Computed values

| Formula | Space group | Functional | K_0 [GPa] | observed |
|---|---|---|---|---|
| Zr5Te4 | I4/m | r2SCAN+rVV10 | 76 | - |
| La12RuIr6 | R-3, #148 | r²SCAN | 62 | - |
| Be2Te3O8 | C2/c, #15 | r²SCAN | 32 | - |
| SiTeO4 | P21/m, #11 | r²SCAN | 39 | - |
| Sc12Co2OsSnSi2 | P-6 | r²SCAN | 87 | - |
| CuTcO4 | Cmcm, #63 | r2SCAN+U+rVV10 | 47 | - |
| ilmenite-type MgSnO3 | R-3 | r²SCAN | 160 | - |
| corundum-type V2O3 | - | r2SCAN+rVV10 | 210 | bulk modulus 175 GPa (karelianite, corundum type, 300 K) |